Calculated properties

monoclinic In3GaP2As2 [Pm], P_i^{0}, simulation box of 32 atoms by GGA-PBEsol (remark: doubtful: the moment doesn't fit the electron count, so bands are partly filled on this k-mesh) -> net spin moment of the cell 0.833 μB, largest spin moment on one atom 0.128 μB
cubic NiAsSe [P213], Ge_As, substitution level 1/8 by r²SCAN -> density of states within about 0.4 eV of the Fermi level 0.467 states/eV per atom
trigonal Ga6AsP2Sb3 [P31m], (10-10) face, t_film = 6.2 Å by r²SCAN -> electron affinity 4.6 eV
orthorhombic In2GaAsSb2 [Imm2], (0 1 0) face, t_film = 13.5 Å by GGA-PBEsol -> work function 4.5 eV
tetragonal Bi2OSe2 [P4/nmm], (1 0 0) face, t_film = 8.1 Å by GGA-PBEsol -> electron affinity 4.5 eV
rhombohedral NiS, Cu_Ni, x_Cu = 16.7% by GGA-PBEsol -> density of states within about 0.4 eV of the Fermi level 0.581 states/eV per atom
hexagonal TaSiC2 [P63mc], (10-10) face, t_film = 13.9 Å by GGA-PBEsol -> density of states within about 0.2 eV of the Fermi level 0.251 states/eV per atom
wakefieldite (YVO4) by GGA-PBEsol -> formation energy -3.1 eV/atom
rhombohedral ordered AlP0.5As0.5 [R3m], Ga_Al (next to 1 As and 3 P), substitution level 1/14 by GGA-PBEsol -> substitution energy 0.4 eV
tetragonal BaSrRuO4 [I4mm] by GGA-PBE -> lattice constant a 3.933 Å, lattice constant c 13.23 Å, density 6.329 g/cm³, mean distance to the nearest neighbour 2.180 Å, mean distance from Ru to its 6 nearest neighbours 2.011 Å
rhombohedral InAlO3 [R3c], (11-20) face, t_film = 7.7 Å by PBE+D3 (remark: doubtful: it includes the strain energy of another functional's geometry) -> surface energy 1.5 J/m2
monoclinic ordered PdGe0.5Si0.5 [Pm] by GGA-PBEsol -> density 8.579 g/cm³, mean distance to the nearest neighbour 2.463 Å, β of the conventional cell 90.14 °, mean distance from Pd to its 10 nearest neighbours 2.694 Å